- C2H7NS (space group Cc): rVV10 hole effective mass (harmonic mean over directions) 1.330 mₑ
- rock-salt SnSb (space group Fm-3m): DFT (PBEsol) density 7.073 g/cc, average nearest-neighbor distance 3.045 Å, unit-cell edge length a 6.090 Å, average distance from the Sn site to its 3 nearest neighbors 3.045 Å; vs observed: density = 6.94 g/cm³ (B1), a = 6.13 Å (NaCl type)